Calculated properties

According to r2SCAN meta-GGA, the point defect Cu_Rh (site 1 of 2) in Ti6Rh7Al16 (Fm-3m, No. 225) (1 in 7) has an electronic density of states near the Fermi level (within about 0.4 eV) of 0.411 states/eV per atom.